Relaxed structures from a DFT study of interstitial H in amorphous In-Sn oxide (In:Sn = 9:1)

They can include metastable forms and reference structures, such as a clean host or a free molecule. Learned potentials proposed many of the starting structures, and made any amorphous part.

A periodic cell (HIn54O93Sn6, charge +1), relaxed in r2SCAN:
154
Lattice="12.5936 0 0 0 12.5936 0 0 0 12.5936" pbc="T T T"
In 4.934 8.914 0.005
O 8.284 4.457 0.148
In 7.313 11.971 0.138
O 0.066 7.231 0.24
O 5.188 2.387 0.31
O 6.388 7.256 0.32
In 9.985 2.945 0.405
O 1.749 3.197 0.459
O 9.244 11.285 0.536
O 11.295 1.305 0.727
In 10.612 6.522 0.745
O 3.293 7.84 0.913
In 8.031 8.427 0.911
In 2.5 11.918 0.984
In 0.472 4.731 1.141
In 12.45 9.155 1.071
O 10.28 8.746 1.59
O 1.137 0.756 1.713
In 3.953 5.739 1.788
O 1.597 10.138 1.809
O 4.991 9.814 2.046
O 11.641 11.074 2.031
O 7.271 2.645 2.067
O 8.907 6.629 2.07
O 6.54 12.38 2.072
In 5.392 1.649 2.292
In 7.856 4.791 2.286
O 1.922 5.584 2.333
O 9.738 3.607 2.379
O 7.807 9.828 2.447
Sn 9.684 10.662 2.435
O 3.607 0.484 2.506
O 11.756 5.861 2.467
In 2.218 2.457 2.583
O 0.098 3.105 2.61
O 4.04 3.619 2.686
In 3.194 9.036 2.735
In 11.877 1.013 2.829
O 5.946 5.609 2.874
O 12.502 8.389 3.309
Sn 6.188 10.805 3.323
O 9.64 12.524 3.331
O 3.984 7.225 3.381
In 10.326 7.666 3.494
In 8.585 2.169 3.631
In 0.329 10.447 3.742
In 11.259 4.206 3.786
In 0.859 6.529 3.823
Sn 5.836 7.287 4.108
O 9.965 9.649 4.275
O 2.451 10.303 4.341
O 0.229 12.445 4.303
O 5.715 2.107 4.378
O 10.695 2.216 4.413
O 7.742 4.169 4.416
In 5.277 4.133 4.464
In 3.039 12.498 4.508
O 2.243 1.87 4.574
O 7.799 7.322 4.647
O 5.626 9.207 4.616
O 10.53 6.064 4.764
O 5.088 11.918 4.761
O 0.366 4.726 5.037
O 7.509 10.94 5.019
O 2.045 7.351 5.317
In 9.359 11.872 5.333
O 8.456 1.33 5.618
In 8.707 5.561 5.665
O 5.315 6.164 5.678
In 8.283 9.026 5.804
O 0.046 10.179 5.923
In 6.354 1.068 5.955
In 1.626 3.185 6.015
O 3.729 4.05 5.981
In 2 9.233 6.184
Sn 10.345 2.125 6.442
In 5.65 10.498 6.39
In 0.179 12.4 6.41
O 10.174 4.135 6.48
In 3.196 6.088 6.505
O 2.332 12.29 6.516
O 10.702 0.099 6.663
O 12.409 2.125 6.837
In 11.977 5.248 6.881
O 9.574 7.66 6.873
O 9.57 10.382 6.894
In 11.266 9.013 7.006
H 3.265 11.102 6.978
O 3.719 10.213 7.089
O 12.322 7.233 7.244
O 1.6 5.011 7.424
O 6.76 8.957 7.351
O 6.233 12.229 7.365
O 7.677 5.716 7.473
O 6.14 2.489 7.641
In 5.928 7.007 7.649
O 2.349 2.439 7.891
O 3.916 7.534 7.854
In 4.246 3.265 7.999
O 1.537 9.094 8.175
O 9.948 1.976 8.439
In 2.423 0.441 8.489
O 5.17 5.143 8.477
O 0.362 12.495 8.598
In 8.913 7.087 8.741
O 12.004 4.218 8.814
In 9.84 11.232 8.787
In 7.125 4.19 8.884
In 11.965 1.771 9.048
O 11.503 9.857 9.04
In 6.339 0.696 9.142
In 0.553 7.491 9.151
In 3.379 9.181 9.218
O 4.269 0.882 9.379
In 1.485 4.104 9.361
O 8.203 12.328 9.476
O 8.921 9.35 9.582
O 6.95 7.361 9.697
O 2.608 11.296 9.725
O 11.034 6.942 9.772
O 5.086 10.383 9.756
O 8.797 5.26 9.886
O 7.429 2.413 9.992
O 3.487 3.789 10.011
In 6.895 9.483 9.97
In 0.578 10.756 10.144
Sn 9.164 1.356 10.268
O 1.577 6.027 10.258
O 10.705 12.577 10.344
O 0.82 2.343 10.385
In 10.785 4.812 10.36
In 4.405 5.732 10.438
O 1.358 8.815 10.686
O 4.061 7.793 10.808
In 10.516 8.705 10.781
O 10.426 2.786 10.92
O 6.183 4.63 10.907
Sn 4.146 12.031 10.901
O 6.032 0.071 11.251
In 7.529 6.119 11.511
In 2.084 7.267 11.926
O 11.628 9.952 11.873
O 0.569 12.018 11.876
O 2.993 0.832 11.981
In 3.522 3.022 11.955
O 9.231 7.44 11.959
In 6.95 2.913 12.108
O 6.911 9.851 12.119
O 8.464 1.356 12.244
In 0.766 1.468 12.281
O 3.586 5.247 12.372
O 3.77 10.736 12.366
In 11.092 11.951 12.417
O 11.317 4.731 12.457

A periodic cell (HIn54O93Sn6, charge +1), relaxed in HSE06:
154
Lattice="12.5936 0 0 0 12.5936 0 0 0 12.5936" pbc="T T T"
In 4.928 8.907 0.012
In 7.303 11.975 0.14
O 8.265 4.444 0.171
O 0.008 7.32 0.235
O 5.224 2.348 0.312
O 6.408 7.275 0.299
In 9.979 2.934 0.4
O 1.768 3.166 0.467
O 9.231 11.336 0.579
O 11.301 1.309 0.739
In 10.637 6.517 0.761
O 3.275 7.835 0.882
In 8.046 8.422 0.921
In 2.539 11.911 1.001
In 12.399 9.211 1.081
In 0.471 4.658 1.169
O 10.24 8.77 1.615
O 1.151 0.732 1.694
In 3.938 5.725 1.792
O 1.591 10.138 1.796
O 4.956 9.831 2.031
O 7.291 2.621 2.114
O 8.923 6.614 2.068
O 11.621 11.071 2.073
O 6.516 12.356 2.059
In 5.425 1.633 2.306
In 7.875 4.776 2.31
O 1.9 5.624 2.289
O 9.767 3.597 2.365
O 7.793 9.83 2.442
O 3.613 0.501 2.509
O 11.778 5.828 2.46
Sn 9.662 10.673 2.459
In 2.237 2.41 2.592
O 0.13 3.079 2.643
O 4.012 3.624 2.689
In 3.182 9.024 2.713
In 11.904 1 2.821
O 5.956 5.585 2.901
O 4.013 7.23 3.336
O 12.479 8.386 3.316
Sn 6.175 10.785 3.31
O 9.618 12.511 3.366
In 10.306 7.677 3.499
In 8.629 2.176 3.641
In 0.329 10.436 3.746
In 11.268 4.206 3.794
In 0.845 6.529 3.803
Sn 5.841 7.266 4.118
O 9.93 9.631 4.286
O 2.439 10.28 4.324
O 0.247 12.435 4.292
O 5.668 2.122 4.402
O 10.711 2.223 4.408
In 5.217 4.133 4.449
O 7.806 4.155 4.412
In 3.055 12.487 4.51
O 2.263 1.858 4.588
O 5.644 9.188 4.585
O 10.519 6.067 4.739
O 7.791 7.308 4.671
O 5.077 11.882 4.717
O 0.376 4.731 5.048
O 7.501 10.93 5.026
O 2.042 7.34 5.295
In 9.327 11.889 5.36
O 8.462 1.356 5.631
In 8.72 5.551 5.663
O 5.299 6.149 5.67
In 8.289 9.027 5.806
O 0.051 10.168 5.928
In 6.374 1.149 5.983
In 1.639 3.177 6.023
O 3.706 4.073 5.988
In 2.002 9.219 6.164
Sn 10.378 2.137 6.433
In 5.665 10.512 6.359
In 0.186 12.389 6.393
O 10.212 4.141 6.469
In 3.179 6.102 6.509
O 2.329 12.268 6.498
O 10.73 0.13 6.598
O 12.431 2.144 6.835
In 12.006 5.244 6.894
O 9.572 7.692 6.9
O 9.577 10.408 6.911
H 3.279 11.081 6.944
In 11.264 9.026 7.019
O 3.732 10.2 7.046
O 12.296 7.23 7.261
O 6.749 8.949 7.307
O 6.163 12.275 7.331
O 1.618 5.01 7.455
O 7.688 5.708 7.47
In 5.943 7.002 7.632
O 6.108 2.523 7.659
O 3.947 7.529 7.826
O 2.373 2.426 7.894
In 4.228 3.316 8.007
O 1.582 9.026 8.151
O 10.003 1.987 8.43
In 2.456 0.419 8.453
O 5.173 5.161 8.509
O 0.388 12.51 8.578
In 8.922 7.078 8.744
O 12.016 4.254 8.83
In 9.812 11.204 8.827
In 7.115 4.212 8.9
In 12.003 1.773 9.019
O 11.506 9.869 9.04
In 6.324 0.698 9.136
In 0.54 7.488 9.149
In 3.406 9.163 9.175
O 4.265 0.843 9.392
In 1.483 4.128 9.4
O 8.208 12.393 9.39
O 8.916 9.377 9.638
O 6.978 7.364 9.689
O 2.61 11.276 9.703
O 11.013 6.952 9.774
O 5.088 10.341 9.756
O 8.805 5.266 9.892
O 7.421 2.422 9.972
O 3.477 3.796 10.037
In 6.892 9.455 10.018
In 0.573 10.779 10.134
Sn 9.163 1.382 10.233
O 1.539 6.046 10.307
O 10.664 12.578 10.339
O 0.776 2.381 10.404
In 10.789 4.815 10.369
In 4.413 5.728 10.485
O 1.274 8.834 10.666
O 4.024 7.783 10.801
In 10.529 8.694 10.799
O 10.382 2.813 10.928
O 6.209 4.644 10.908
Sn 4.143 12.001 10.888
O 6.036 0.013 11.222
In 7.556 6.116 11.527
O 0.517 12.034 11.835
In 2.019 7.348 11.922
O 11.562 9.986 11.894
O 3.002 0.807 11.98
In 3.553 3.009 11.983
O 9.249 7.431 11.981
In 6.957 2.919 12.088
O 6.906 9.85 12.136
O 8.453 1.361 12.209
In 0.798 1.445 12.267
O 3.685 5.176 12.405
O 3.761 10.724 12.353
In 11.052 11.984 12.397
O 11.338 4.736 12.46

A periodic cell (HIn54O93Sn6, charge +1), relaxed in r2SCAN:
154
Lattice="12.5936 0 0 0 12.5936 0 0 0 12.5936" pbc="T T T"
In 4.951 8.942 0.013
O 8.231 4.491 0.146
In 7.331 11.986 0.13
O 5.157 2.452 0.293
O 0.142 7.153 0.268
In 9.943 2.972 0.421
O 1.726 3.257 0.438
O 6.382 7.256 0.356
O 9.271 11.285 0.516
O 11.27 1.324 0.706
In 10.577 6.539 0.751
In 8.018 8.415 0.939
In 2.47 11.956 0.947
O 3.329 7.823 0.972
In 12.508 9.122 1.016
In 0.459 4.822 1.112
O 10.36 8.703 1.573
O 1.117 0.795 1.692
In 3.929 5.78 1.78
O 1.614 10.15 1.756
O 11.675 11.039 1.983
O 7.234 2.691 2.062
O 8.886 6.656 2.101
O 5.052 9.765 2.056
O 6.541 12.387 2.066
In 5.375 1.654 2.252
In 7.783 4.849 2.267
O 9.688 3.667 2.386
O 1.929 5.523 2.385
O 7.85 9.843 2.437
Sn 9.73 10.637 2.412
O 3.601 0.487 2.476
O 11.745 5.922 2.485
In 2.182 2.493 2.564
O 0.066 3.134 2.573
O 4.023 3.613 2.662
In 3.207 9.078 2.713
In 11.831 1.041 2.803
O 5.844 5.676 2.92
O 0.012 8.379 3.318
Sn 6.224 10.812 3.326
O 9.698 12.499 3.304
O 3.794 7.24 3.534
In 10.454 7.639 3.491
In 8.53 2.248 3.646
In 0.342 10.457 3.707
In 11.264 4.239 3.751
In 1.01 6.571 3.878
Sn 5.715 7.328 4.176
O 10.007 9.601 4.255
O 2.467 10.353 4.27
O 0.154 12.455 4.261
O 5.703 2.071 4.355
O 10.656 2.263 4.408
In 5.227 4.089 4.442
O 7.633 4.202 4.405
In 3.077 12.506 4.472
O 2.219 1.849 4.558
O 5.611 9.255 4.601
O 7.693 7.309 4.693
O 10.502 6.039 4.796
O 5.103 11.919 4.792
O 0.368 4.751 5.027
O 7.535 10.934 4.985
In 9.364 11.886 5.298
O 8.441 1.328 5.586
In 8.649 5.572 5.632
O 1.821 7.437 5.649
O 5.187 6.313 5.798
In 8.3 9.017 5.778
In 6.341 0.986 5.922
O 0.042 10.215 5.899
In 1.647 3.186 6.003
O 3.721 4.08 5.961
In 2.115 9.627 6.273
Sn 10.302 2.13 6.44
In 5.606 10.454 6.443
O 2.279 12.049 6.412
In 0.155 12.457 6.351
O 10.072 4.127 6.513
In 3.166 6.109 6.608
H 0.666 7.307 6.566
O 10.684 0.115 6.665
O 12.381 2.161 6.819
In 11.912 5.15 6.86
O 9.674 7.705 6.878
O 9.557 10.414 6.87
In 11.282 9.093 6.997
O 12.405 7.204 7.163
O 3.937 9.63 7.191
O 1.564 4.938 7.406
O 6.824 8.902 7.351
O 6.335 12.148 7.362
O 7.705 5.775 7.466
O 6.152 2.374 7.595
In 5.905 7.014 7.699
O 2.398 2.302 7.8
In 4.269 3.178 7.986
O 1.493 9.107 8.216
In 2.534 0.267 8.323
O 9.958 1.966 8.449
O 5.298 4.981 8.387
O 3.855 7.092 8.368
O 0.422 12.475 8.535
In 8.884 7.148 8.71
O 11.958 4.275 8.8
In 9.832 11.266 8.761
In 7.182 4.187 8.858
In 11.984 1.69 9.021
O 11.492 9.886 9.024
In 6.363 0.667 9.115
In 0.541 7.538 9.239
In 3.421 9.155 9.232
O 4.287 0.847 9.321
In 1.441 4.112 9.354
O 8.218 12.319 9.542
O 8.915 9.361 9.555
O 11.055 6.998 9.726
O 6.918 7.391 9.712
O 2.639 11.265 9.726
O 5.115 10.437 9.787
O 8.791 5.324 9.882
O 7.434 2.424 9.968
O 3.45 3.816 9.95
In 6.902 9.521 9.985
In 0.607 10.749 10.122
O 10.742 0.023 10.32
Sn 9.17 1.377 10.287
In 4.358 5.798 10.252
O 1.532 6.022 10.262
O 0.725 2.413 10.388
In 10.764 4.841 10.363
In 10.479 8.732 10.78
O 1.358 8.82 10.766
O 10.364 2.841 10.943
O 6.128 4.668 10.883
O 4.082 7.868 10.899
Sn 4.155 12.069 10.905
O 6.035 0.131 11.264
In 7.473 6.143 11.497
O 11.646 9.949 11.846
O 0.584 12.046 11.848
O 2.981 0.888 11.948
In 3.505 3.115 11.929
In 2.158 7.232 11.936
O 9.214 7.457 11.955
In 6.915 2.943 12.06
O 6.935 9.862 12.131
O 8.439 1.383 12.253
In 0.758 1.512 12.263
O 3.549 5.33 12.316
O 3.807 10.793 12.398
In 11.12 11.954 12.406
O 11.277 4.763 12.462

A periodic cell (HIn54O93Sn6, charge +1), relaxed in HSE06:
154
Lattice="12.5936 0 0 0 12.5936 0 0 0 12.5936" pbc="T T T"
In 4.947 8.943 0.016
In 7.33 11.988 0.132
O 8.202 4.481 0.16
O 5.178 2.438 0.283
O 0.118 7.199 0.281
O 6.396 7.278 0.343
In 9.932 2.961 0.423
O 1.724 3.242 0.431
O 9.267 11.325 0.553
O 11.269 1.325 0.717
In 10.601 6.544 0.763
O 3.323 7.831 0.955
In 8.032 8.406 0.951
In 12.484 9.154 1.013
In 2.498 11.954 0.959
In 0.453 4.773 1.145
O 10.34 8.703 1.59
O 1.123 0.78 1.668
In 3.909 5.792 1.783
O 1.615 10.15 1.751
O 5.03 9.797 2.044
O 11.67 11.013 2.006
O 7.241 2.68 2.102
O 8.892 6.64 2.091
O 6.528 12.372 2.054
In 5.395 1.639 2.247
In 7.791 4.84 2.278
O 9.701 3.66 2.377
O 1.912 5.563 2.37
O 7.849 9.845 2.428
Sn 9.727 10.633 2.43
O 3.602 0.496 2.479
O 11.754 5.9 2.489
In 2.19 2.448 2.565
O 0.086 3.116 2.6
O 3.993 3.609 2.638
In 3.21 9.079 2.702
In 11.843 1.028 2.795
O 5.838 5.652 2.942
O 12.588 8.372 3.337
Sn 6.226 10.801 3.316
O 9.715 12.469 3.332
O 3.831 7.253 3.496
In 10.445 7.637 3.492
In 8.544 2.281 3.67
In 0.35 10.444 3.706
In 11.266 4.236 3.758
In 0.983 6.567 3.88
Sn 5.722 7.313 4.192
O 0.17 12.443 4.243
O 9.978 9.566 4.26
O 2.462 10.335 4.265
O 5.668 2.071 4.358
O 10.655 2.273 4.407
In 5.178 4.071 4.402
O 7.659 4.202 4.403
In 3.093 12.494 4.474
O 2.238 1.84 4.561
O 5.628 9.243 4.574
O 7.686 7.296 4.717
O 10.479 6.035 4.775
O 5.11 11.907 4.763
O 0.365 4.749 5.042
O 7.537 10.922 4.979
In 9.337 11.909 5.315
O 8.436 1.345 5.59
In 8.652 5.561 5.636
O 1.832 7.417 5.634
O 5.168 6.341 5.813
In 8.312 9.018 5.775
In 6.336 1.016 5.926
O 3.72 4.101 5.945
O 0.05 10.2 5.904
In 1.665 3.17 6.008
In 2.116 9.593 6.261
In 0.164 12.438 6.329
Sn 10.335 2.141 6.437
In 5.619 10.452 6.415
O 2.274 12.045 6.391
O 10.103 4.129 6.507
O 10.711 0.145 6.607
In 3.163 6.114 6.618
H 0.641 7.302 6.589
O 12.4 2.18 6.831
In 11.94 5.132 6.876
O 9.676 7.739 6.907
O 9.567 10.445 6.88
In 11.278 9.112 7.009
O 12.396 7.197 7.169
O 3.932 9.679 7.17
O 6.819 8.894 7.313
O 6.296 12.164 7.335
O 1.594 4.906 7.422
O 7.716 5.766 7.472
O 6.116 2.371 7.602
In 5.922 7.014 7.691
O 2.448 2.261 7.77
In 4.258 3.207 7.977
O 1.529 9.051 8.209
In 2.562 0.232 8.295
O 10.011 1.976 8.445
O 5.291 4.987 8.402
O 3.886 7.102 8.355
O 0.446 12.459 8.509
In 8.892 7.144 8.715
O 11.974 4.357 8.83
In 9.808 11.242 8.794
In 7.168 4.216 8.884
In 12.012 1.639 9.002
O 11.496 9.897 9.025
In 6.351 0.669 9.1
In 0.527 7.54 9.249
In 3.449 9.148 9.195
O 4.286 0.794 9.327
In 1.432 4.133 9.387
O 8.224 12.378 9.479
O 8.91 9.387 9.597
O 11.045 7.018 9.736
O 6.944 7.398 9.704
O 2.639 11.242 9.718
O 5.12 10.398 9.799
O 7.429 2.441 9.948
O 8.793 5.339 9.893
O 3.437 3.816 9.967
In 6.901 9.499 10.03
In 0.611 10.751 10.123
O 10.715 0.032 10.314
Sn 9.169 1.404 10.26
In 4.341 5.805 10.265
O 1.557 6.05 10.266
O 0.69 2.425 10.377
In 10.755 4.846 10.38
In 10.481 8.729 10.796
O 1.275 8.824 10.779
O 6.133 4.695 10.883
O 4.054 7.871 10.895
Sn 4.156 12.047 10.898
O 10.32 2.87 10.956
O 6.042 0.086 11.244
In 7.484 6.147 11.512
O 0.541 12.058 11.811
O 2.987 0.87 11.95
In 2.129 7.273 11.939
O 11.591 9.972 11.868
In 6.917 2.951 12.036
In 3.52 3.133 11.957
O 9.226 7.453 11.972
O 6.936 9.863 12.147
O 8.427 1.391 12.222
In 0.792 1.493 12.239
O 3.569 5.322 12.331
O 3.8 10.79 12.39
In 11.093 11.978 12.395
O 11.289 4.771 12.47

A periodic cell (HIn54O93Sn6, charge +1), relaxed in r2SCAN:
154
Lattice="12.5936 0 0 0 12.5936 0 0 0 12.5936" pbc="T T T"
O 8.307 4.471 0.115
In 4.957 8.904 0.084
In 7.312 11.942 0.099
O 5.018 2.173 0.188
O 0.066 7.238 0.284
In 9.994 2.974 0.4
O 1.89 3.228 0.447
O 6.382 7.256 0.412
O 9.273 11.331 0.425
O 11.327 1.348 0.669
In 10.619 6.503 0.745
In 8.042 8.435 0.89
O 3.267 7.934 1.022
In 12.402 9.172 1.042
In 2.446 11.846 0.96
In 0.572 4.78 1.145
O 10.23 8.788 1.561
O 1.141 0.766 1.67
O 1.536 10.137 1.799
In 3.924 5.958 1.903
O 7.155 2.756 1.95
O 11.635 11.103 1.974
O 6.519 12.429 2.006
O 8.916 6.637 2.066
In 7.811 4.848 2.24
O 5.013 9.831 2.175
In 5.341 1.632 2.273
Sn 9.667 10.751 2.339
O 9.68 3.591 2.391
O 11.79 5.819 2.433
O 7.799 9.938 2.355
O 3.577 0.427 2.505
O 1.954 5.593 2.494
In 2.228 2.43 2.584
O 0.132 3.106 2.554
O 4.098 3.524 2.671
In 11.842 1.037 2.791
In 3.158 9.123 2.778
O 5.876 5.65 2.942
O 9.7 0.038 3.225
O 12.399 8.41 3.31
Sn 6.233 10.906 3.346
O 4.022 7.394 3.542
In 10.225 7.761 3.5
In 8.482 2.224 3.626
In 11.285 4.197 3.748
In 0.231 10.455 3.739
In 0.766 6.571 3.9
Sn 5.894 7.339 4.181
O 9.877 9.793 4.215
O 5.973 2.002 4.314
O 2.349 10.332 4.315
O 0.136 12.458 4.302
O 10.744 2.245 4.409
In 5.341 4.021 4.443
O 7.701 4.23 4.381
In 2.972 12.456 4.512
O 2.272 1.858 4.595
O 7.897 7.332 4.591
O 10.611 6.138 4.716
O 6.116 9.274 4.743
O 4.959 11.795 4.809
O 7.494 11.468 4.903
O 0.367 4.697 5.041
In 9.495 11.895 5.234
O 1.935 7.431 5.406
O 8.544 1.403 5.61
In 8.791 5.613 5.592
In 6.492 0.748 5.834
O 5.291 6.344 5.795
In 8.148 9.086 5.843
O 12.524 10.199 5.918
In 1.679 3.187 6.037
O 3.843 4.103 5.979
In 1.947 9.434 6.24
Sn 10.351 2.154 6.428
O 10.181 4.169 6.445
In 0.147 12.423 6.424
In 3.162 6.16 6.488
In 5.406 10.408 6.525
O 2.254 12.05 6.477
O 10.675 0.102 6.756
O 9.479 10.413 6.818
O 12.415 2.124 6.869
In 12.004 5.221 6.889
O 9.516 7.712 6.859
In 11.211 8.996 7.015
O 3.831 9.333 7.059
O 12.24 7.202 7.312
O 1.621 4.95 7.395
O 7.784 5.703 7.392
O 6.136 12.096 7.397
O 6.234 2.341 7.542
O 6.735 8.901 7.472
In 5.962 6.901 7.72
O 2.496 2.367 7.834
In 4.366 3.256 8.005
O 1.44 9.103 8.228
In 2.508 0.329 8.366
O 9.875 2.117 8.428
O 3.892 6.948 8.351
In 7.447 3.971 8.576
O 5.556 4.903 8.608
O 0.411 12.513 8.603
In 8.92 7.06 8.744
In 9.819 11.293 8.699
O 11.992 4.238 8.824
O 11.437 9.907 9.01
In 6.325 0.699 9.094
In 11.938 1.755 9.071
In 0.472 7.488 9.207
In 3.357 9.05 9.165
O 4.266 0.796 9.385
In 1.479 4.127 9.374
O 8.213 12.403 9.401
O 8.89 9.356 9.537
O 5.078 10.308 9.642
O 6.92 7.285 9.749
O 2.629 11.205 9.667
O 10.943 6.968 9.8
O 8.739 5.199 9.875
In 6.875 9.428 9.917
O 7.356 2.463 10.04
O 3.477 3.928 9.995
In 0.588 10.74 10.076
In 4.403 5.881 10.236
O 10.71 0.072 10.275
Sn 9.12 1.407 10.268
O 1.457 6.027 10.31
O 0.797 2.384 10.386
In 10.769 4.829 10.374
O 1.289 8.809 10.732
In 10.433 8.757 10.797
Sn 4.207 11.834 10.798
O 10.4 2.81 10.916
O 4.05 7.876 10.9
O 6.047 12.564 11.186
O 5.799 4.665 11.459
In 7.423 6.047 11.518
O 11.617 9.995 11.832
O 0.633 12.071 11.817
O 3.108 0.669 11.993
In 2.087 7.312 11.96
O 9.2 7.408 11.952
In 3.738 3.599 12.064
O 6.907 9.822 12.08
O 8.432 1.37 12.243
In 6.892 2.896 12.2
H 3.907 1.166 12.345
In 0.825 1.543 12.271
In 11.141 12.014 12.338
O 3.8 10.679 12.376
O 11.36 4.725 12.458
O 3.369 5.576 12.478

A periodic cell (HIn54O93Sn6, charge +1), relaxed in HSE06:
154
Lattice="12.5936 0 0 0 12.5936 0 0 0 12.5936" pbc="T T T"
O 8.251 4.456 0.141
In 4.955 8.911 0.084
In 7.315 11.945 0.102
O 5.03 2.207 0.178
O 0.056 7.251 0.316
In 9.975 2.963 0.401
O 1.872 3.234 0.422
O 6.384 7.273 0.403
O 9.272 11.38 0.476
O 11.321 1.344 0.682
In 10.623 6.5 0.767
In 8.044 8.426 0.91
O 3.263 7.952 1.01
In 12.387 9.183 1.046
In 2.458 11.85 0.962
In 0.565 4.759 1.169
O 1.144 0.767 1.635
O 10.215 8.777 1.596
O 1.54 10.14 1.784
In 3.915 5.993 1.9
O 7.182 2.712 2.013
O 11.632 11.06 2.018
O 6.484 12.417 1.976
O 8.91 6.618 2.075
O 5.015 9.84 2.161
In 5.348 1.623 2.265
In 7.809 4.824 2.264
O 7.798 9.954 2.339
O 9.702 3.595 2.378
O 11.8 5.809 2.447
Sn 9.667 10.737 2.361
O 3.565 0.432 2.495
O 1.953 5.618 2.482
In 2.234 2.404 2.574
O 0.155 3.097 2.568
O 4.077 3.509 2.626
In 11.864 1.023 2.79
In 3.171 9.147 2.761
O 5.859 5.635 2.972
O 9.735 0.009 3.254
O 12.391 8.397 3.342
Sn 6.233 10.91 3.328
O 4.056 7.429 3.511
In 10.228 7.741 3.513
In 8.551 2.224 3.622
In 0.251 10.438 3.744
In 11.304 4.198 3.753
In 0.782 6.573 3.902
Sn 5.895 7.332 4.209
O 9.804 9.744 4.242
O 5.819 1.985 4.345
O 2.342 10.308 4.31
O 0.19 12.447 4.276
O 10.759 2.253 4.398
In 5.282 3.994 4.395
O 7.701 4.19 4.373
In 2.978 12.456 4.504
O 2.276 1.862 4.586
O 7.876 7.27 4.642
O 10.566 6.111 4.711
O 6.194 9.275 4.718
O 4.93 11.734 4.762
O 7.46 11.576 4.855
O 0.368 4.713 5.055
In 9.456 11.889 5.247
O 1.952 7.412 5.413
O 8.548 1.446 5.605
In 8.774 5.543 5.593
In 6.501 0.789 5.82
O 5.257 6.401 5.825
In 8.188 9.028 5.862
O 12.54 10.183 5.926
In 1.684 3.171 6.04
O 3.839 4.13 5.956
In 1.961 9.408 6.24
Sn 10.382 2.15 6.42
O 10.208 4.154 6.45
In 0.162 12.409 6.395
In 3.162 6.156 6.509
In 5.447 10.417 6.472
O 2.253 12.057 6.454
O 10.706 0.115 6.671
O 9.469 10.428 6.833
O 12.439 2.122 6.867
In 12.016 5.229 6.899
O 9.545 7.729 6.915
In 11.228 9.008 7.042
O 3.847 9.405 7.041
O 12.246 7.205 7.331
O 1.647 4.916 7.406
O 7.788 5.694 7.402
O 6.744 8.906 7.446
O 6.089 12.136 7.355
O 6.21 2.369 7.567
In 5.974 6.925 7.721
O 2.538 2.323 7.803
In 4.347 3.282 7.972
O 1.493 9.06 8.239
In 2.545 0.288 8.337
O 3.91 6.982 8.344
O 9.969 2.08 8.428
In 7.376 4.01 8.617
O 5.509 4.935 8.588
O 0.445 12.488 8.58
In 9.789 11.258 8.739
O 12.003 4.315 8.842
In 8.934 7.029 8.756
In 11.977 1.69 9.043
O 11.447 9.916 9.015
In 6.315 0.702 9.073
In 3.413 9.06 9.12
In 0.475 7.489 9.216
O 8.22 12.463 9.328
O 4.268 0.744 9.392
In 1.463 4.144 9.395
O 8.898 9.414 9.602
O 6.964 7.301 9.739
O 5.107 10.292 9.662
O 2.643 11.178 9.671
O 10.924 6.97 9.811
O 8.727 5.195 9.894
O 7.365 2.47 10.02
O 3.457 3.93 10.002
In 6.892 9.42 9.963
In 0.602 10.736 10.078
Sn 9.129 1.425 10.241
In 4.351 5.892 10.228
O 10.684 0.061 10.278
O 1.512 6.056 10.298
O 0.754 2.4 10.379
In 10.757 4.821 10.384
In 10.447 8.742 10.813
O 1.154 8.8 10.772
Sn 4.223 11.817 10.797
O 10.362 2.83 10.935
O 4.019 7.893 10.89
O 6.066 12.538 11.17
O 5.803 4.688 11.399
In 7.417 6.055 11.533
O 0.598 12.084 11.785
O 11.551 10.008 11.878
O 3.117 0.656 11.989
In 2.071 7.342 11.962
O 9.205 7.405 11.979
In 3.732 3.621 12.075
O 6.909 9.821 12.099
O 8.419 1.382 12.211
In 6.886 2.901 12.159
H 3.901 1.167 12.331
In 0.821 1.54 12.254
In 11.117 12.027 12.329
O 3.803 10.685 12.375
O 11.349 4.735 12.467
O 3.383 5.592 12.486
